DFT results

amorphous organosilica (SiCOH) with a quarter of its siloxane linkages replaced by Si-CH₂-Si (represented by Si₃₂C₁₆O₄₈H₃₂), reaction Si-C + HBr → Si-Br + H-C of one molecule with one Si-C bond, before reaction, with the molecule sitting by one 1.85 Å bond taken as typical, where the attacked silicon bonds to 2 O and 2 C and the departing carbon to 2 H and 2 Si, making angles of 109°, 109° and 110° with the bond; r²SCAN+rVV10 (remark: the glass is a bond-switching model); Bader charge of the attacked Si 3.02 e; Bader charge of the leaving C -1.50 e; Bader charge of the molecule's Br -0.14 e; Bader charge of the transferred H 0.15 e
amorphous SiOC (9 at.% C, no H, modeled as Si₄₂C₁₀O₆₄), reaction Si-C + H2S → Si-SH + H-C of one molecule with one Si-C bond, at one 1.94 Å bond picked for a low transition state, with the attacked Si bonded to 3 O and 1 C, and the leaving C to 4 Si at angles of 106°, 110° and 114° to the bond, in the product; r²SCAN+rVV10 (remark: the glass is a bond-switching model); Bader charge of the attacked Si 3.10 e; Bader charge of the leaving C -2.17 e; Bader charge of the molecule's S -0.68 e; Bader charge of the transferred H 0.06 e
amorphous SiOₓ with x = 1.5 (modelled as Si44O66), reaction Si-O + H2 → Si-H + H-O of one molecule with one Si-O bond, at one 1.66 Å bond picked for a low transition state, with the attacked Si bonded to 3 O and 1 Si, and the leaving O to 2 Si at an angle of 121° to the bond, with the molecule beside it, before it reacts; r²SCAN+rVV10 (remark: the glass is a bond-switching model); Bader charge of the attacked Si 2.30 e; Bader charge of the leaving O -1.63 e; Bader charge of the molecule's attacking H -0.02 e; Bader charge of the transferred H 0.02 e
a-SiBCN containing 8 at.% H (Si₂₈B₂₄N₅₄C₈H₁₀ cell), reaction Si-C + CH3OH → Si-OCH3 + H-C of one molecule with one Si-C bond, at the transition state for a single 1.93 Å bond selected for its low TS energy, attacked Si coordinated by 3 N and 1 C, leaving C by 2 B and 2 Si at 95°, 112° and 129° to that bond; r²SCAN+rVV10 (remark: the glass is a bond-switching model); Bader charge of the attacked Si 3.02 e; Bader charge of the leaving C -2.45 e; Bader charge of the molecule's O -1.39 e; Bader charge of the transferred H 0.65 e
a-SiOCN containing 11 at.% H (Si₄₀O₄₀N₁₈C₁₀H₁₄ cell), reaction Si-C + HBr → Si-Br + H-C of one molecule with one Si-C bond, at one 1.86 Å bond picked as typical, with the attacked Si bonded to 2 O, 1 N and 1 C, and the leaving C to 2 H and 2 Si at angles of 109°, 110° and 112° to the bond, in the product; r²SCAN+rVV10 (remark: the glass is a bond-switching model); Bader charge of the attacked Si 3.11 e; Bader charge of the leaving C -0.74 e; Bader charge of the molecule's Br -0.68 e; Bader charge of the transferred H 0.04 e
amorphous MgSiO3, reaction Si-O + HCl → Si-Cl + H-O of one molecule with one Si-O bond, at one 1.63 Å bond picked for a low transition state, with the attacked Si bonded to 4 O, and the leaving O to 1 Si and 2 Mg at angles of 113° and 127° to the bond, in the product; r²SCAN+rVV10 (remark: a learned potential made the glass; other bonds change too; the molecule falls apart with no barrier; the attacked bond doesn't fully break); Bader charge of the attacked Si 3.21 e; Bader charge of the leaving O -1.51 e; Bader charge of the molecule's Cl -0.81 e; Bader charge of the transferred H 0.66 e
silicon-rich hydrogenated amorphous silicon nitride (SiN:H) with 13% H (modelled as Si52N56H16), reaction Si-H + HCl → Si-Cl + H2 of one molecule with one Si-H bond, at one 1.5 Å bond picked for a low transition state and for a low product, with the attacked Si bonded to 1 H, 2 N and 1 Si, and the leaving H to 1 Si, in the product; r²SCAN+rVV10 (remark: the glass is a bond-switching model); Bader charge of the attacked Si 2.13 e; Bader charge of the molecule's Cl -0.78 e